- monoclinic HfO₂(001) bearing 7.6 bridging OH per nm² (hydroxylated), reaction O-H* + Zr(NMe2)4 → O-Zr(NMe2)3* + HNMe2 (first ligand exchange), 1.06 nm² surface cell: HSE06-D3(BJ)//r²SCAN+rVV10 (remark: not checked against measurements; crowded by its periodic images) binding energy of the reactant to the surface (negative if bound) -2.60 eV
- hydroxylated (101) face of α-cristobalite SiO₂ with 4.9 OH nm⁻² present as single silanols, band of the O-H stretch of OH bonded to Si (one mode per cell) at the reacting site after the step O-HfCl3* + H2 → O-HfHCl2* + HCl (earlier: HfCl4 binds at O-H and loses Cl as HCl), 1.6 nm² supercell: rev-vdW-DF2 (remark: such values missed their lab check in r2SCAN+rVV10; the product may have lower forms) harm. freq. 3666 1/cm
- diamond-cubic Ge (space group Fd-3m), As on Ge's site next to C on Ge's site, net spin 0 μB at charge +1 and 1 μB at charge 0: HSE (remark: a lower electronic state was found; the pair isn't bound at some charges; such values missed their lab check) reorganization energy in charge state +1, from the optimized geometry of charge state 0 0.71 eV, Huang–Rhys factor on the q = +1 potential energy surface, starting from the q = 0 structure 27, effective harmonic phonon energy of the q = +1 potential energy curve in the +1/0 configuration coordinate diagram 27 meV, effective harmonic phonon energy of the q = 0 potential energy curve in the +1/0 configuration coordinate diagram 13 meV
- otherwise clean AlN(11-20), reaction Cl* + H* → HCl(g) (recombinative desorption) at two bonded surface atoms (Al-Cl and N-H), 1.07 nm² cell: RPBE//r²SCAN+rVV10 (remark: r2SCAN+rVV10 missed its lab check on barriers; a lower path may exist; no saddle was found) barrier height ΔE‡ 2.03 eV
- boron nitride (BN) (space group F4̄3m), magnesium substitutional on boron (Mg_B), most stable configuration of each charge state: HSE (remark: not checked against measurements) isotropic elastic dipole in charge state -1 with the Fermi level at the VBM (positive for lattice expansion) 25.6 eV
- elementary step CH₃OH* → CH₂OH* + H* on CH₂CHCHCH₂-covered Ru(0001) with 2.0 preadsorbed CH₂CHCHCH₂ per nm², 1.02 nm² surface supercell: RPBE//rev-vdW-DF2 (remark: it binds differently on the clean surface) transition-state destabilisation relative to the clean surface, both energies referenced to the gas (positive = less stable) 0.30 eV
- pristine (101̄0) face of GaN, ordered monolayer of the phosphonic acid C12H27O3P (R-PO(OH)2 → RPO3H* + H*, R = dodecyl, H* on a surface anion), coverage 2.43 molecules nm⁻², 2 per surface cell: BEEF-vdW on rev-vdW-DF2 geometries (remark: not checked against measurements; protons moved, so the layer isn't quite the equation's product) grafting energy per molecule from the vapour onto the ungrafted surface (favourable when negative) -5.46 eV
- HfZrO4 (space group Pc), Mg on Hf's site next to interstitial H, net spin 0 μB at charge +1 and 1 μB at charge 0: HISS (remark: one charge is never the lowest (negative U); from an extrapolated curve; such values missed their lab check) reorganization energy in charge state +1, from the optimized geometry of charge state 0 3.93 eV, reorganization energy in charge state 0, from the optimized geometry of charge state +1 4.88 eV
- hydroxylated α-Al₂O₃(0001) surface with 15.3 bridging OH groups per nm², band of the O-H stretch of hydrogen-bonded OH bonded to two Al and Ru (the higher in wavenumber of 2 such; one mode per cell) at the reacting site after the step O-H* + Ru(EtCp)2 → O-Ru(EtCp)* + EtCpH, 1.4 nm² supercell: GGA-PBEsol (remark: the product may have lower forms) average length of the bonds undergoing the stretching vibration 0.984 Å
- elementary step CH₃CH₂OH* → CH₃CH₂O* + H* on C₆H₆-covered Mo(110) with 1.7 preadsorbed C₆H₆ per nm², 1.75 nm² surface supercell: harmonic transition-state theory on RPBE//rev-vdW-DF2 common logarithm of the rate constant of the back reaction in s⁻¹ per site, at 300 °C and unit coverages 0.0
- β-silicon nitride (space group P6₃/m), germanium–germanium defect pair (Ge_Si–Ge_Si), total magnetic moment 0 μB for q = 0 and 1 μB for q = -1: HSE (remark: one charge is never the lowest (negative U); the pair isn't bound at some charges) acceptor ionization energy (-/0) 5.53 eV, (-/0) level's depth below the conduction band minimum 0.24 eV
- Ge dangling bond back-bonded to three Ge atoms near the SiO₂/Ge(001) interface, 1.1 Å into the Ge from interface 2, total charge 0, reaction: Ge• + HF → Ge-F + H: HSE (remark: one path at one site in one model; not checked against measurements) EFS − EIS 1.87 eV
- amorphous Al₂O₃ film on amorphous InGaZnO₄, O atom (bonded to 2 Al at 1.76 to 1.82 Å and 1 Ga at 1.96 Å; 0.9 Å into the amorphous Al2O3 from the interface) in a stack: r²SCAN ΔSCF on HSE06 geometries (remark: atoms' shifts narrowly missed their lab check; one small model of the interface) EB − ⟨EB⟩ for O 1s (average taken inside the amorphous Al₂O₃) -0.57 eV
- Yb₂(C₅H₅)₄(NH₂)₂ sublimation to YbC₁₀H₁₂N vapor (per 1/2 mol of Yb₂(C₅H₅)₄(NH₂)₂), molecular crystal, space group I222: PBE0-D4//rev-vdW-DF2 (remark: the same calculation in rev-vdW-DF2 missed its lab check on differences between like compounds) electronic sublimation energy (no vibrational corrections) 202.1 kJ/mol, molar enthalpy of sublimation at T = 298 K 193.8 kJ/mol
- amorphous In-Ga-O with In:Ga = 1:5, O atom (bonded to 1 In and 2 Ga at 1.85 to 2.17 Å), quenched sample no. 5, free of defects: HSE06 on r²SCAN geometries (remark: such values missed their lab check; a learned potential made the glass) ¹⁷O C_Q 6.46 MHz
- the reaction 5 MoI4(g) + 16 SiH2I2(g) → Mo5Si3(s) + 13 SiI4(g) + 16 H2(g): ωB97M-V with measured sublimation enthalpies and rev-vdW-DF2's formation energy of the solid (remark: this method missed its lab check) reaction enthalpy at 298 K -17.27 eV
- monoclinic HfO₂(010) sandwiched between TiN(001) electrodes with an excess of 7.5 O atoms/nm², added O atom (bonded to 4 Ti at 2.01 to 2.31 Å; 0.3 Å into the electrode from the electrode's outer plane) at O on N's site (0.3 Å into the electrode from the electrode's outer plane) in a stack: r²SCAN ΔSCF (remark: atoms' shifts narrowly missed their lab check; one small model of the interface; the shift's zero is unsure by a few tenths of an eV; includes this model's interface dipole) ΔEB(O 1s) with respect to the mean EB 3 to 5.5 Å from the metal in monoclinic HfO₂(010) without the defect -0.45 eV
- 4H-silicon carbide (space group P6₃mc), rhenium substitutional on silicon (Re_Si), 4H polytype, charge +2, spin 1/2, on the quasi-cubic site of Si, about C1 symmetry, nucleus: Re with 4 C at 1.94 to 1.95 Å, part of the defect and with the most spin: r²SCAN on HSE06 geometries (remark: transition-metal guests' couplings missed their lab check; the orbital term is left out, and may be large) anisotropic ¹⁸⁷Re hyperfine constant b (A∥ = a + 2b) -135 MHz
- amorphous In-Zn-O with In:Zn = 1:3, O atom (bonded to 4 Zn at 1.93 to 2.01 Å), quenched sample no. 5, free of defects: HSE06 on r²SCAN geometries (remark: such values missed their lab check; a learned potential made the glass) ¹⁷O C_Q -1.23 MHz
- amorphous In-Ga-Zn-O (In:Ga:Zn = 2:1:3), O atom (bonded to 1 In and 3 Zn at 1.94 to 2.21 Å), quenched sample no. 7, free of defects: r²SCAN (remark: such values missed their lab check; a learned potential made the glass) ¹⁷O C_Q -2.07 MHz, ηQ 0.63